When CrRh₂Se₄ [No. 12] is calculated with DFT-r2SCAN, the single-crystal elastic constant C11 is 116 GPa, the single-crystal elastic constant C12 is 47.3 GPa, the single-crystal elastic constant C13 is 43.7 GPa, the single-crystal elastic constant C22 is 151 GPa, the single-crystal elastic constant C23 is 73.0 GPa and the single-crystal elastic constant C33 is 124 GPa.